DFT results

Task: estimate the r2SCAN+U result for monoclinic Ba2CaCuMn2F14 (C2/c).
Answer: shear modulus 28.8 GPa, Young's modulus 74.4 GPa, Poisson ratio 0.29, density 4.58 g/cm³, hydrostatic bulk modulus 59.4 GPa and universal anisotropy index 0.20

Task: estimate the r²SCAN result for CaAuZnGe2 (I-4m2).
Answer: plasma frequency 4.95 eV, rms Fermi velocity 9.63 ×10⁵ m/s, resistivity times mean free path 19.8 ×10⁻¹⁶ Ω m², lowest plasma frequency 4.49 eV, highest plasma frequency 5.17 eV and resistivity times mean free path along best axis 18.5 ×10⁻¹⁶ Ω m²

Q: What does r²SCAN give for tetragonal Ag2ZnGa (P4/mmm)?
A: The mean Bader charge (Ag) is -0.26 e, the mean Bader charge (Zn) is 0.34 e and the mean Bader charge (Ga) is 0.19 e.

Task: estimate the r²SCAN result for SrCu(HF2)F4 (P-1).
Answer: mean Bader basin volume (Sr) 16.7 Å³, mean Bader basin volume (Cu) 8.9 Å³, mean Bader basin volume (H) 0.8 Å³ and mean Bader basin volume (F) 14.1 Å³

Task: estimate the r²SCAN result for hexagonal Eu(OH)Cl (P63mc).
Answer: shear modulus 18.5 GPa, Young's modulus 48.4 GPa, Poisson ratio 0.31, density 4.72 g/cm³, hydrostatic bulk modulus 41.2 GPa and universal anisotropy index 0.08

Q: What does r²SCAN give for HgCo(SeCN)4 (I-4)?
A: The electron density of states mass is 6.5 m_e, the effective density of conduction states at 300 K is 4.2e+20 per cm³, the distance to the next conduction band of its spin is 0.02 eV, the distance to the conduction bottom of the other spin is 0.55 eV, the hole mass is 4.6 m_e and the hole density of states mass is 5.7 m_e.

Task: estimate the r2SCAN+U+rVV10 result for Rb2Mn2InCl7 (I4/mmm).
Answer: mean electron mass 1.20 m_e

Task: estimate the r2SCAN+rVV10 result for tetragonal iron thioindate (I-42m).
Answer: bulk modulus 39 GPa

Task: estimate the r2SCAN+rVV10 result for rhombohedral Cs3Rb2CuSb2 (R-3m).
Answer: energy of formation -0.48 eV/atom

Task: estimate the r2SCAN+U shifted to the HSE06 gap result for monoclinic MnTcO4Br (C2/m).
Answer: calculated onset above band gap 0.05 eV, onset of direct absorption at 10 per μm 2.35 eV, direct absorption at 589 nm 0.00 per μm and efficiency of an ideal solar cell 0.5 μm thick by direct absorption 18.4 %

Task: estimate the r²SCAN result for tetragonal La2RhIr3Si4 (P-4m2).
Answer: absorption of a small sphere in water (400 to 700 nm) 18 μm²/μm³ and absorption of a small sphere in water (700 to 1350 nm) 5.4 μm²/μm³

Q: What does r²SCAN give for orthorhombic BaLa2FeN4 (Cmcm)?
A: The elastic constant (C44) is 31.9 GPa, the elastic constant (C55) is 57.4 GPa and the elastic constant (C66) is 31.2 GPa.